compound & symmetry & functional & remark & formation energy [eV atom⁻¹] \\
\hline
Ga₃InBa & I4̄m2, tetragonal & AM05 & - & -0.43 \\
Ca₂NaRbP₂ & P4mm, tetragonal & optB88-vdW & - & -0.86 \\
Ca₂Na₂PAs & P4mm, tetragonal & HSE & - & -0.81 \\
Cd₄RbP₂As & P4/mmm, tetragonal & AM05 & - & -0.16 \\
OsFrF₆ & R3̄m, rhombohedral & LDA & doubtful: it includes the strain energy of another functional's geometry & -2.24 \\
Hf2SnSb3 & P-4m2 & rev-vdW-DF2 & - & -0.38 \\
Zr₃MgP & Pm3̄m, cubic & GGA-PBEsol & - & -0.36 \\
Zn₂Ru₄NbGe & P4/mmm, tetragonal & GGA-PBEsol & - & -0.24 \\
HgPbSeTe & P3m1, trigonal & LDA & doubtful: it includes the strain energy of another functional's geometry & -0.12 \\
ordered Ge₀.₇₅Si₀.₂₅ & P3m1, trigonal & HSE & doubtful: it includes the strain energy of another functional's geometry & 0.02 \\
SnMnRb₂S₄ & I4̄2m, tetragonal & GGA-PBEsol & - & -0.82 \\
Ag7Si & Fm-3m & WC & - & 0.07 \\
VZr₄HfN₆ & P3m1, trigonal & TPSS & not the ground state; doubtful: it includes the strain energy of another functional's geometry & -1.69 \\
AlIn₃N₃As & Cm, monoclinic & r²SCAN & - & -0.30 \\
VWC₂ & Pmm2, orthorhombic & GGA-PBEsol & - & -0.17 \\
CdCu₂SiS₃Se & Cm, monoclinic & r²SCAN+rVV10 & doubtful: it includes the strain energy of another functional's geometry & -0.63 \\
PbGaIO₆ & P312, trigonal & RPA@r²SCAN & - & -1.11 \\
Ag4TiSe4 & I-42m & GGA-PBEsol & - & -0.38 \\
InB₄As₂P₃ & R3m, rhombohedral & GGA-PBEsol & - & -0.03 \\
Cd3Hg5S6Se2 & P3m1 & r²SCAN+D3(BJ) & doubtful: it includes the strain energy of another functional's geometry & -0.48 \\
Sn₁₁C & P3m1, trigonal & GGA-PBEsol & - & 0.34 \\
CuPdRhZr & Pmmm, orthorhombic & r²SCAN & - & -0.67 \\
Y2S2Se & Immm & GGA-PBEsol & - & -2.07 \\
In₂Na₆As₃P & Cm, monoclinic & PET-OMat-S (machine-learned potential) & - & -0.40 \\